| compound | symmetry | system | theory | remark | result |
|---|---|---|---|---|---|
| ScGaF6 | R-3 | - | SCAN | - | calculated band gap 7.03 eV |
| Sr2CaF6 | P-3m1 | - | DFT-PBEsol | - | calculated band gap 7.03 eV |
| Bi2Pd | I4/mmm | Sn substituting for Bi, under -1.2% of biaxial strain in the (001) plane, 1 in 18 | MACE-MPA-0 (machine-learned potential) | doubtful: it includes the strain energy of another functional's geometry | substitution energy -0.06 eV |
| InGa3Sb3As | Amm2 | - | DFT-PBE | doubtful | shear modulus (VRH average) 24.28 GPa; aggregate Young's modulus Y (VRH) 62.09 GPa; Poisson's ratio (Voigt–Reuss–Hill average) 0.278; empirically predicted hardness H_V 3.667 GPa; aggregate compressional wave velocity V_P 3.857 km s⁻¹; transverse wave speed c_T in a polycrystalline solid 2.137 km s⁻¹ |
| MgCdS2 | - | (11-20) film, about 8 Å thick ({110} on the underlying cubic axes) | WC | - | CBM depth below vacuum 3.92 eV |
| InMo | Pm-3m | - | PET-OMat-S (machine-learned potential) | - | alloy formation energy referenced to the Im-3m phases of molybdenum and indium 587.3 meV atom⁻¹ |
| TlAs | F-43m | (110) surface plane, film thickness 6.7 Å | DFT (r2SCAN) | - | calculated band gap 0.41 eV |
| matlockite-type BaFCl | - | neutral barium-site vacancy (V_Ba), supercell size: 24 atoms, reference: pure elements | DFT (r2SCAN) | - | E_form 12.53 eV |